{"formula": "SnSiC2", "sg": "P3m1", "xc": "PET-OMAD-S (machine-learned potential)", "lowest zone-centre optic mode frequency (negative when imaginary) [cm-1]": 81.24}
{"formula": "Mg2Co3Ni3C2", "sg": "P4mm, tetragonal", "xc": "MACE-MPA-0 (machine-learned potential)", "lowest zone-centre optic mode frequency (negative when imaginary) [cm-1]": 94.53}
{"formula": "ordered Si0.5Sn0.5", "sg": "P63mc, hexagonal", "xc": "PBEsol", "lowest zone-centre optic mode frequency (negative when imaginary) [cm-1]": 43.04}
{"formula": "Mg4S2SeTe", "sg": "Cmmm, orthorhombic", "xc": "PET-OMAD-S (machine-learned potential)", "lowest zone-centre optic mode frequency (negative when imaginary) [cm-1]": 45.30}
{"formula": "InGaBSb3", "sg": "P3m1, trigonal", "xc": "PET-OMAD-S (machine-learned potential)", "lowest zone-centre optic mode frequency (negative when imaginary) [cm-1]": 37.00}
{"formula": "RuAl2", "sg": "I4/mmm", "case": "+1% uniaxial strain along [100]", "xc": "PBE", "lowest zone-centre optic mode frequency (negative when imaginary) [cm-1]": 243.9}
{"formula": "CdPbSSe", "sg": "R3m, rhombohedral", "case": "cell parameters taken from MgPbSSe", "xc": "SevenNet-0 (machine-learned potential)", "lowest zone-centre optic mode frequency (negative when imaginary) [cm-1]": 63.69}
{"formula": "Li6CTe", "sg": "P-6m2, hexagonal", "xc": "PET-OMat-S (machine-learned potential)", "lowest zone-centre optic mode frequency (negative when imaginary) [cm-1]": -95.29}
{"formula": "TaMoC2", "sg": "P4/mmm, tetragonal", "case": "cell parameters taken from TaNbC2", "xc": "PBEsol", "lowest zone-centre optic mode frequency (negative when imaginary) [cm-1]": 136.1}
{"formula": "ordered Zr0.5Ti0.5O2", "sg": "Cmmm, orthorhombic", "case": "(100)-plane biaxial strain: -0.8%", "xc": "PBEsol", "lowest zone-centre optic mode frequency (negative when imaginary) [cm-1]": -133.2}
{"formula": "HfSeS", "sg": "P-3m1, trigonal", "case": "(0001)-plane biaxial strain: -1.5%", "xc": "PBE+D3(BJ)", "lowest zone-centre optic mode frequency (negative when imaginary) [cm-1]": 17.60}
{"formula": "rhombohedral Ba2BiTaO6", "case": "under biaxial strain of +1.6% in the (0001) plane, other dimensions fixed", "xc": "SevenNet-0+D3(BJ) (machine-learned potential)", "lowest zone-centre optic mode frequency (negative when imaginary) [cm-1]": 47.69}